crystal & symmetry & case & theory & result \\
\hline
CuMnO$_{2}$ & P$\bar{1}$, #2 & -0.5% uniaxial strain along [100] & DFT (r2SCAN) & longest Cu bond length in the first coordination shell 1.832 Å; average strain perpendicular to the loading direction 0.137 % \\
AgCuO$_{4}$Pd & Imma, #74 & -1% biaxial strain in the (001) plane & DFT (r2SCAN) & longest Cu bond length in the first coordination shell 1.910 Å; out-of-plane strain normal to (001) 1.289 % \\
Cu$_{4}$Pd$_{8}$Sc$_{3}$Y & Immm, #71 & -1.5% uniaxial strain along [001] & DFT (r2SCAN) & longest Cu bond length in the first coordination shell 2.901 Å; average strain perpendicular to the loading direction 0.498 % \\
CuFe$_{2}$Zr$_{3}$ & Cmmm, #65 & +1% biaxial strain in the (001) plane & DFT (r2SCAN) & longest Cu bond length in the first coordination shell 3.251 Å; out-of-plane strain normal to (001) -0.712 % \\